{"compound": "PbCdF6", "space_group": "R-3", "method": "derived from the RPA on formation and cohesion (on r²SCAN's orbitals)", "RPA formation energy per F atom [eV]": -2.78}